DFT results

Al2NP in Amm2 by PET-OMat-S (machine-learned potential) (remark: doubtful: it includes the strain energy of another functional's geometry) => enthalpy of formation -0.4 eV/atom
Mg3Pb3S5Se in P3m1 by PBE => calculated band gap 0.6 eV
BaSr2Cl6 in P-6, -3% biaxial strain in the (0001) plane by HSE06@PBE => calculated direct gap E_g,dir 6.162 eV
rorisite (CaFCl) in P4/nmm by PBEsol => lowest optical-branch frequency at the BZ center (negative for an imaginary mode) 139.9 cm⁻¹, mean electronic dielectric constant ε_∞ 3.152, directionally averaged long-wavelength refractive index 1.775, n_e − n_o -0.032; vs experiment: refractive index 1.635 (rorisite, at 589 nm, along c)
In2AlAsSb2 in P3m1 by PBE+D3(BJ) => enthalpy of formation -0.1 eV/atom
Heusler MnNi2Ge in Fm-3m, at 2.5 gigapascals by SevenNet-0 (machine-learned potential) => cell volume per atom 12 A^3/atom
LaNi3Sn2 in P6/mmm by PET-OMat-S (machine-learned potential) => cell volume per atom 19 A^3/atom
ordered Ta0.25Nb0.75W in Cmmm by revTPSS => DOS within ~0.2 eV of E_F 0.668 states/eV per atom
TaTi4C5 in R-3m, (0001) in-plane biaxial strain of -0.75% by PBE => DOS within ~0.2 eV of E_F 0.216 states/eV per atom
PdNiGe2 in P21/m by LDA => DOS within ~0.2 eV of E_F 0.352 states/eV per atom
CsCl-type TlI in Pm-3m by B3PW91 => calculated direct gap E_g,dir 2.674 eV; vs experiment: TlI (Cmcm): band gap 2.8 eV
RuCoNiSi6 in P3m1, at 3 GPa by PBEsol => DOS within ~0.2 eV of E_F 0.337 states/eV per atom
Pb2HfTiO6 in P4/mmm by PBE => unit-cell parameter a 4.093 Å, cell parameter along the c axis 8.086 Å, density 9.030 g/cm3, average nearest-neighbor distance ⟨d_NN⟩ 2.163 Å, minimum Pb–neighbor distance d_min 2.803 Å
Pb2HfSnO6 in C2/m by LDA => transverse wave speed c_T in a polycrystalline solid 2.757 km s⁻¹, Debye characteristic temperature from elastic data 388.3 K
BaCoPtAs2 in I-4m2, in the BaCoNiAs2 lattice by PBEsol (remark: doubtful) => largest local magnetic moment (spin contribution) 0.821 μ_B
Mg3Y2As4 in P-43m, (001)-plane biaxial strain: +1.5%, cell clamped out of plane by PBE => lowest optical-branch frequency at the BZ center (negative for an imaginary mode) 74.65 cm⁻¹, mean electronic dielectric constant ε_∞ 8.178, directionally averaged long-wavelength refractive index 2.860
Al2GaAs3 in Imm2 by vdW-DF2 => calculated band gap 1.5 eV
Fe2CoNi in P-6m2 by PBEsol => enthalpy of formation 0.1 eV/atom
CuInW2O8 in C2/c by r2SCAN (remark: doubtful: it includes the strain energy of another functional's geometry) => enthalpy of formation -2.0 eV/atom
VMo2S3Se3 in P3m1 by PBE+D3(BJ) => cell volume per atom 18 A^3/atom
ScPb2TaS6 in Fm-3m by SevenNet-l3i5 (machine-learned potential) => cell volume per atom 24 A^3/atom
KTlBr2 in P-3m1 by PBE0@PBE => calculated band gap 4.7 eV
Pb3Zr2SnO9 in P4mm by PBE => m_e* 0.34 m0
NaLi2F3 in I4/mmm, +2% uniaxial strain along [001] by HSE06@PBE => calculated direct gap E_g,dir 9.428 eV
TlGaAs2 in P4/mmm by PBEsol => DOS within ~0.2 eV of E_F 0.386 states/eV per atom, ⟨v_F⟩ 8.761 10⁵ m/s
CaLaAlO4 in I4mm by LDA => hole effective mass (harmonic mean over directions) 1.354 m0
Pb2RuSnO6 in I4/m by r2SCAN => magnetic moment per atom 0.2 μB per atom
cubic GeTe by HSE06 (remark: doubtful: the step to a band edge, which was taken from another method's bands, may not hold here) => calculated direct gap E_g,dir 0.341 eV
GaAl6As6Sb in R3m, (0001) in-plane biaxial strain of -1% by PBE => ε_⊥ (normal to the (0001) plane) 0.489 %
w-InN, (0001) in-plane biaxial strain of +1% by PBEsol (remark: doubtful: the gap is so narrow that the bands may be crossed or inverted) => calculated band gap 0.0 eV; vs experiment: unstrained InN (P63mc): band gap 0.7 eV (300 K, direct)
MoTe2, sheet by r2SCAN => average in-plane Young's modulus of the sheet 82.13 N/m
ordered In0.5Ga0.5As in P3m1, (11-20) in-plane biaxial strain of -1.5% by PBE => unit-cell parameter a 4.175 Å, cell parameter along the c axis 13.70 Å, density 5.304 g/cm3, average nearest-neighbor distance ⟨d_NN⟩ 2.536 Å, distance from arsenic to the closest atom in its first coordination shell 2.480 Å, maximum distance from As to its first-shell neighbors 2.648 Å